Simulation summary

Compound	Symmetry	Functional	Remark	Formation energy per atom [eV atom⁻¹]
MgLu2SnO6	R-3	r2SCAN+D3(BJ)	-	-3.05
BaSrAg2SbAs	C2/m	OFR2	doubtful: it includes the strain energy of another functional's geometry	-0.84
BaCdGa3	I-4m2	DFT (r2SCAN)	-	-0.45
In3GaPSb3	Pm	PBEsol+D3(BJ)	-	0.00
LiSr2CuSb2	P-6m2	DFT (r2SCAN)	-	-0.97
TiPtNi2	P4/mmm	SOGGA	-	-0.68
Ti3NbAl4	Pm	AM05	doubtful: it includes the strain energy of another functional's geometry	-0.36
B4Se4Cl3F	Amm2	r2SCAN+D3(BJ)	-	-0.76
Cu2TiAs2	P-3m1	DFT (LDA)	-	-0.34
Na2PbGeTe2Se2	Fmm2	r2SCAN+rVV10	-	-0.69
HfTiCu4Al2	P-6m2	BEEF-vdW	-	-0.25
Tl2GeS	I-42d	optB88-vdW	-	0.02
Cu3RhAl4	Cmmm	SCAN	doubtful: it includes the strain energy of another functional's geometry	-0.60
Fe6GaGe	P4/mmm	hybrid DFT (HSE06)	doubtful: it relaxed to a cell whose proportions differ from the given one's by over 8%	-0.12
BeCdGe2P4	I-4	DFT (PBEsol)	-	-0.15
NaLaSnO4	P4/nmm	SOGGA11	doubtful: it includes the strain energy of another functional's geometry	-1.88
In3GaP4	P-4m2	DFT (r2SCAN)	-	-0.39
K2CrO2	P-3m1	DFT (r2SCAN)	-	-1.24
ZrSi2C3	Imm2	DFT (PBEsol)	-	-0.05
NaLiO2	P63/mmc	SevenNet-0 (machine-learned potential)	-	-1.27
Cd3ZnHgSe3Te2	Cm	DFT (LDA)	doubtful: it includes the strain energy of another functional's geometry	-0.40
Sr4SbAs	Cmcm	r2SCAN+SOC	-	-1.04
Ba2Au	I4/mmm	rev-vdW-DF2	-	-0.53
SrGa4Se7	C2/c	MACE-MPA-0+D3(BJ) (machine-learned potential)	-	-0.82